Computed values

orthorhombic SrRh2O4 in No. 62 | a learned potential, quasi-harmonic to first order, on a structure that the potential relaxed and DFT didn't | αL (directional avg., 300 K, ML potential) 6.5 ppm/°C | average linear CTE (300–1000 K, MLIP) 8.0 ppm/°C | average Grüneisen parameter at room temperature from a machine-learning potential 1.37 | (∂P/∂T)_V at room temperature from a machine-learned interatomic potential 3.75 MPa/K | αa(300 K) from a machine-learned interatomic potential 10.0 ppm/°C | linear thermal expansion coefficient along the b axis at room temperature from a machine-learned potential 4.0 ppm/°C
cubic Ta6InSb(210) surface in No. 200 | DFT-r2SCAN | surface energy σ 2.23 J/m²
tetragonal SiS2 in No. 142 | r2SCAN+rVV10 | ρ 2.25 g/cc | E_hull (compound itself excluded from the hull) -456 meV/atom | crystal binding energy relative to isolated atoms 4.41 eV atom⁻¹; vs measured: SiS2 (Ibam): cohesive energy = 4.21 eV per atom (heats of formation); SiS2 (orthorhombic, Ibam): density = 2.02 g/cm³
hexagonal CrTc2C2(10-11) surface in No. 194, treated as non-magnetic | DFT-PBEsol | work function Φ 4.92 eV
Ta2VRe2 in P4/mmm | the Boltzmann equation for a metal (on r2SCAN's electron-phonon coupling, with PBEsol's spin-orbit correction) | r2SCAN electron mean free path at room temperature, including any spin-orbit correction 33.4 nm | ρph(300 K) from r2SCAN with any SOC correction 5.68 μΩ-cm | line resistivity at 8 nm linewidth and 300 K (square cross-section, r2SCAN with any spin-orbit coupling correction) 24.7 μΩ-cm | r2SCAN Drude scattering time τ of electrons at room temperature, including any SOC correction 44.0 fs | resistivity anisotropy ρ_max/ρ_min 2.07 | smallest principal value of the phonon-limited resistivity tensor at room temperature 4.70 μΩ-cm
monoclinic Ga5Al10Sb8As7 in No. 5 | r2SCAN+rVV10 | volume 25.8 Å³/atom
Y5PdAu4Ga30 in P4/m | DFT-r2SCAN | lowest optical phonon frequency 18 cm^-1 | highest Γ-point phonon frequency without LO–TO splitting 271 cm^-1 | ν(Y) for oscillation in unison with its own images 69 cm^-1
tetragonal Na4Pd2O in No. 139 | DFT-r2SCAN | line resistivity at 8 nm linewidth and 300 K (square cross-section, r2SCAN with any spin-orbit coupling correction) 18.6 μΩ-cm | τ_Drude(300 K) 23.7 fs | Ziman resistivity ρe-ph at T = 77 K (r²SCAN plus SOC correction, if any) 1.86 μΩ-cm | unscreened plasma frequency ωp from the r²SCAN functional 4.68 eV | d ln ρe-ph/dT at room temperature (r2SCAN, SOC-corrected where applicable) 0.351 % per K | ratio of worst-direction to best-direction resistivity in r2SCAN, after any SOC correction 55.90
trigonal Pd2HfS6 in No. 164 | r2SCAN+rVV10 | modulus of rigidity 22 GPa | tensile modulus 55 GPa
monoclinic NaLaScTaO6 in No. 7 | DFT (LDA) | high-frequency dielectric constant 4.93 | lowest optical phonon frequency ω_opt(Γ) 85 cm^-1 | highest Γ-point phonon frequency including LO–TO splitting 825 cm^-1 | mean polar phonon frequency 182 cm^-1
hexagonal AlZr3N2 in No. 194 | DFT-r2SCAN | net magnetic moment μ 0.00 Bohr magnetons per atom
Pb2Ni3O8 in C2/m | r2SCAN+U | net magnetic moment μ 0.00 Bohr magnetons per atom